formula, symmetry, system, functional, result
Au4InSn3, P2/c, -, r²SCAN, N(EF) including spin-orbit coupling 0.41 per eV per atom
PbMnGe2Cl8, P-1, -, r²SCAN+U+rVV10, hole effective mass at 6° from the b axis 2.2 m_e; hole eff. mass (6° from bc-plane normal) 6.6 m_e; mh at 2° to the (001) plane normal 36 m_e
Pr3WO6Cl3, P6_3/m, -, r²SCAN, me* (∥ ab) 25 m_e; me*[001] 1.8 m_e
LaFeP, P4/nmm, -, r²SCAN+rVV10, plasmonic quality factor −ε1/ε2 at 633 nm 0.01; solar absorptivity of the opaque material 47 %; light transmittance τv of a 10 nm layer 29 %; bandwidth of hyperbolic dispersion 0.00 eV; average interband ε₂ between 800 and 2500 nm 28
Ca2Rh12Si7, P-3, -, r²SCAN, imaginary part of the interband dielectric function at 3 eV 13; imaginary part of the interband dielectric function at 5 eV 6.6
RuHCl5, C2/c, -, r²SCAN+rVV10, H NQCC (absolute value) 0.040 MHz; highest nuclear quadrupole resonance frequency of hydrogen 0.032 MHz
Y4IrGa3, Pmm2, -, r²SCAN, average partial charge on yttrium by Bader partitioning 1.59 e; average partial charge on iridium by Bader partitioning -2.27 e; average partial charge on gallium by Bader partitioning -1.36 e
TmIr3B2, P6/mmm, -, r²SCAN, Bader volume averaged over Tm sites 13.7 Å^3; Bader volume averaged over Ir sites 17.2 Å^3; Bader volume averaged over B sites 6.9 Å^3
Cu6TaNbTe8, P-4m2, -, r²SCAN+rVV10, B/G ratio 1.52; P-wave velocity VP 3.25 km/s; S-wave velocity VS 1.92 km/s; average speed of sound 2.13 km/s; Debye characteristic temperature 215 K; minimal lattice thermal conductivity (k_min) 0.45 W/(m K)
ZnMnSe2, R3m, -, r²SCAN, energy separation to the next valence band of the same spin 0.19 eV
NbAsSe3, Pnma, -, r²SCAN+rVV10, As NQCC (absolute value) 119 MHz; highest nuclear quadrupole resonance frequency of arsenic 59.7 MHz
PdPt3Sb8, R-3, -, r²SCAN, R at λ = 450 nm 60 %; R at λ = 550 nm 59 %; R at λ = 633 nm 58 %; R at λ = 650 nm 58 %
K2LiGa3F12, R-3m, -, r²SCAN, Li NQCC (absolute value) 0.047 MHz; highest nuclear quadrupole resonance frequency of lithium 0.024 MHz; gallium electric field gradient (Vzz) -8.98 ×10²¹ V/m²; Ga-site field-gradient asymmetry parameter 0.06; Ga NQCC (absolute value) 37.1 MHz; highest nuclear quadrupole resonance frequency of gallium 18.6 MHz
La5In2, C2/c, -, r²SCAN, bare plasma frequency ωpl 1.71 eV; root-mean-square Fermi velocity 1.90 ×10⁵ m/s; ρ0λ product 34.0 ×10⁻¹⁶ Ω m²; minimum plasma frequency 1.59 eV; largest principal plasma frequency 1.90 eV; best-axis ρλ 28.5 ×10⁻¹⁶ Ω m²
K2NaTlAs2, Ibam, -, r²SCAN, r2SCAN gap without SOC 0.72 eV
LaPd6Si4, P-6m2, -, r²SCAN, bandwidth of hyperbolic dispersion 0.00 eV; average interband ε₂ between 800 and 2500 nm 38
BaSn2F6, C2/c, -, r²SCAN, heat of formation -3.00 eV per atom
FeNi3, I4/mmm, -, r²SCAN, worst-axis ρ0λ 8.46 ×10⁻¹⁶ Ω m²; current spin polarization 76 %
NbV2B4, Immm, -, r²SCAN, heat of formation -0.85 eV per atom
YZr5Ru6, Cmmm, -, r²SCAN, elastic stiffness constant C44 64.0 GPa; elastic stiffness constant C55 64.3 GPa; elastic stiffness constant C66 119 GPa
BaIn6Bi4, P-6m2, -, r²SCAN+rVV10, g(EF) 0.33 per eV per atom
C18H48GeSi4, R3, -, r²SCAN+rVV10, conduction-band effective mass 0.94 m_e
TiTa2Pt, P4_2/mmc, -, r²SCAN, bare plasma frequency ωpl 3.46 eV; root-mean-square Fermi velocity 4.30 ×10⁵ m/s; ρ0λ product 18.2 ×10⁻¹⁶ Ω m²; minimum plasma frequency 3.21 eV; largest principal plasma frequency 3.90 eV; best-axis ρλ 13.8 ×10⁻¹⁶ Ω m²
Cs2TlCeF6, Fm-3m, -, HSE, max abs(m) in Ce atomic spheres 0.93 μB
Cs2Gd4Cu4S9, C2/m, -, r²SCAN, heat of formation -1.61 eV per atom
RuIr3, I4/mmm, 99Ru Mössbauer spectrum, r²SCAN, Ru isomer shift relative to Ru metal -0.20 mm/s; quadrupolar coupling constant at the Ru nucleus 0.00 mm/s
C12H8CuN4O2, P21, -, r²SCAN+rVV10, Bader volume averaged over Cu sites 9.8 Å^3; Bader volume averaged over C sites 10.3 Å^3; Bader volume averaged over O sites 14.8 Å^3; Bader volume averaged over N sites 14.2 Å^3; Bader volume averaged over H sites 6.3 Å^3
Bi2MgSnO6, R3, -, r²SCAN+SOC, valence-band spin splitting Δv 8 meV; conduction band spin-splitting energy 210 meV; k-linear conduction-band spin-splitting coefficient 0.84 eV Å
NbO2 (niobium dioxide), C2, -, r²SCAN, bare plasma frequency ωpl 1.97 eV; root-mean-square Fermi velocity 4.04 ×10⁵ m/s; ρ0λ product 51.4 ×10⁻¹⁶ Ω m²; minimum plasma frequency 0.66 eV; largest principal plasma frequency 3.18 eV; best-axis ρλ 20.0 ×10⁻¹⁶ Ω m²
CsLi2AcSb2, P-3m1, -, r²SCAN+rVV10 shifted to the HSE06 gap, refractive index at 589 nm (E ⊥ c) 4.43; index of refraction along c at a wavelength of 589 nm 3.52
Co3(AsO4)2 (cobalt(II) arsenate), P2_1/c, -, r²SCAN+U, shortest As–O distance 1.68 Å; shortest Co–O distance 1.95 Å
LiSmSn2, Cmcm, -, r²SCAN, imaginary part of the interband dielectric function at 3 eV 17; imaginary part of the interband dielectric function at 5 eV 8.1